Calculated properties

When a (100) slab of Ta4GaB (#124) is calculated with the study of adsorption in HSE06 (starting from r²SCAN's structures), the H adsorption energy (HSE06) is -1.141 eV.